RuY6I10 [P-1, #2] | HSE | calculated largest Eg near the Fermi energy 1.638 eV | calculated energy separation between the highest filled and lowest empty states 0.746 eV
wurtzite BeO [P6_3mc, #186], substitutional P on the O site (PO), 6.25% P | r²SCAN-L | calculated largest Eg near the Fermi energy 4.290 eV | calculated energy separation between the highest filled and lowest empty states 0.917 eV [measured: undoped BeO (P63mc): band gap = 10.6 eV]
In5As3S3 [Pm, #6] | SCAN+rVV10 | calculated largest Eg near the Fermi energy 0.508 eV | calculated energy separation between the highest filled and lowest empty states 0.508 eV
ordered Cd0.6Hg0.4S0.2Te0.8 [P1, #1], substitutional In on the Cd site (InCd) (next to 4 Te), 1 in 9 | HSE | calculated largest Eg near the Fermi energy 0.546 eV | calculated energy separation between the highest filled and lowest empty states 0.000 eV